According to HSE06 hybrid DFT, Hf1 Ni1 Pd1 (110) (I4mm) (9.3 Å thick layer) (remark: doubtful: it includes the strain energy of another functional's geometry) has a surface formation energy of 1.66 J/m².

At the SevenNet-0 (machine-learned potential) level, MgZr3Ir2NiGa2 (Amm2) shows a formation energy from the elements of -0.68 eV per atom.

At the optB88-vdW level, Co2 Ir1 W1 (110) (Cmcm) (9.1 Å thick layer) shows a total magnetic moment per atom of 0.36 μ_B/atom.

According to r²SCAN-L, Si on the Ga site (Si_Ga) in Ga1 Ru4 Zr3 (R3̄m) (1 out of 4) has an electronic density of states near the Fermi level (within about 0.4 eV) of 0.365 states/eV per atom.

According to r2SCAN meta-GGA, Ge on the Si site (Ge_Si) in Sc3 Si1 Te2 (C2/m) (1 out of 6) has a ΔE_sub of -0.39 eV.

According to HISS+SOC, molybdenum hemicarbide (010) (Pnnm) (5.2 Å thick layer) has an electronic density of states near the Fermi level (within about 0.2 eV) of 0.607 states/eV per atom.

At the N12 level, Zr substituting for Ca in CaPt2In (P63/mmc) (1 in 8) shows an electronic density of states near the Fermi level (within about 0.4 eV) of 0.446 states/eV per atom.

According to GGA-PBEsol, O6 Ta2 Ti1 (P4₂/mnm) has a total magnetic moment per atom of 0.10 μ_B/atom.

At the GGA-PBEsol level, Hf on the La site (Hf_La) in La1 Mg1 Si2 (I4₁/amd) (1 out of 8) shows a length of lattice vector a of 4.237 Å, a unit-cell edge length c of 36.62 Å, an average of the 14 shortest interatomic distances from the doping site of 3.279 Å and a per-atom volume change ΔV/V0 of -2.164 %.

At the SevenNet-0 (machine-learned potential) level, neutral S on the Sn site (S_Sn) in S4 Sn1 V1 (P2/c) (24-atom cell, chemical potentials of the pure elements) (remark: doubtful: it includes the strain energy of another functional's geometry) shows a ΔEf of 2.48 eV.

According to GGA-PBEsol, the (11-20) surface of Mn2Fe5Co (R3m) (4.8 Å film) (remark: doubtful) has a work function φ of 4.24 eV.

According to r2SCAN meta-GGA, Cd on the Tl site (Cd_Tl) in Br1 Cl3 Pd1 Tl2 (Amm2) (1 out of 8) has a ΔE_sub of 0.96 eV.

At the r2SCAN meta-GGA level, Na on the Ta site (Na_Ta) in Mo1 N1 Ta1 (P4/nmm) (1 out of 8) shows a length of lattice vector a of 3.091 Å, a unit-cell edge length c of 7.768 Å, an average of the 5 shortest interatomic distances from the doping site of 2.281 Å and a per-atom volume change ΔV/V0 of 0.336 %.

According to DFT-LDA, a (110) film of Hf2MnRh (about 9 Å thick) has a total magnetic moment per atom of 0.26 μ_B/atom.

At the r2SCAN meta-GGA level, the (10-11) surface of CoPt4 (R-3m) (9.4 Å film) (remark: doubtful) shows a work function φ of 5.36 eV.

At the GGA-PBEsol level, B1 tantalum(IV) carbide (001) (6.7 Å thick layer) shows a calculated E_gap of 0.00 eV.